Simulation summary

According to r2SCAN, ZrCuGeAs [P4/nmm] has a formation enthalpy of -0.59 eV per atom.
According to r2SCAN, AuPdBa6 [P-31c] has a formation enthalpy of -0.39 eV per atom.
At the r2SCAN level, GaMg3Sr4 [P4/mmm] shows a formation enthalpy of -0.14 eV per atom.
At the r2SCAN+U+rVV10 level, Cr2Tl3Cl9 [P63/mmc] shows a formation enthalpy of -1.35 eV per atom.
According to r2SCAN, RhCoZr2 [Pmn21] has a formation enthalpy of -0.51 eV per atom.
According to r2SCAN+rVV10, BiPd2Ba2 [Immm] has a formation enthalpy of -0.78 eV per atom.
According to r2SCAN, GaNiPd2 [Fmmm] has a formation enthalpy of -0.39 eV per atom.
At the r2SCAN level, Cs2SrC2O6 [R-3m] shows a formation enthalpy of -2.13 eV per atom.
At the r2SCAN level, LuSrIO6 [P-31c] shows a formation enthalpy of -2.08 eV per atom.
According to r2SCAN+rVV10, SnK3Cl6 [R-3] has a formation enthalpy of -1.86 eV per atom.
According to r2SCAN+rVV10, In2ZnTe4 [I-4] has a formation enthalpy of -0.47 eV per atom.
At the r2SCAN level, Fe7Ni5 [Cmmm] shows a formation enthalpy of -0.04 eV per atom.
According to r2SCAN, glaserite-type Tl2MoO4 [P-3m1] has a formation enthalpy of -1.67 eV per atom.
At the r2SCAN level, InY4N3 [P63/mmc] shows a formation enthalpy of -1.60 eV per atom.
According to r2SCAN, PdAsS [Pmn21] has a formation enthalpy of -0.38 eV per atom.
At the r2SCAN+rVV10 level, NpInPb2Br8 [P2/m] shows a formation enthalpy of -1.22 eV per atom.
According to r2SCAN, Ge5Si11 [P1] has a formation enthalpy of 0.01 eV per atom.
At the r2SCAN+rVV10 level, PrLaTl2S4 [P2/m] shows a formation enthalpy of -1.70 eV per atom.
According to r2SCAN+rVV10, HfInCuTe2Se [Cmcm] has a formation enthalpy of -0.69 eV per atom.
At the r2SCAN level, Rh3Sc2Ca [P4/mmm] shows a formation enthalpy of -0.85 eV per atom.
At the r2SCAN+rVV10 level, InTlCl2 [P4mm] shows a formation enthalpy of -1.08 eV per atom.
At the r2SCAN level, Y6Ni2Sb [Immm] shows a formation enthalpy of -0.45 eV per atom.
At the r2SCAN+rVV10 level, C18H8N4Se2Te2 [P-1] shows a formation enthalpy of 0.33 eV per atom.
According to r2SCAN+rVV10, SrAuScTe3 [Pnma] has a formation enthalpy of -1.25 eV per atom.